DFT results

According to DFT (PBEsol), In_Ge (9-fold site) in NiCo2Ge2 (nickel cobalt germanide) (Pmma, no. 51) (1-in-12 replacement) has a substitution energy of 1.05 eV.